{"formula": "SnRhIr", "sg": "Pnma, #62", "xc": "HSEsol+SOC", "remark": "doubtful: it includes the strain energy of another functional's geometry", "energy of mixing from Rh2Sn and Ir2Sn in the Pnma structure [meV/atom]": 0.371}
{"formula": "Ir3Rh5Sn4", "sg": "Pm", "xc": "vdW-DF3-opt2", "remark": "doubtful: it includes the strain energy of another functional's geometry", "energy of mixing from Rh2Sn and Ir2Sn in the Pnma structure [meV/atom]": 2.148}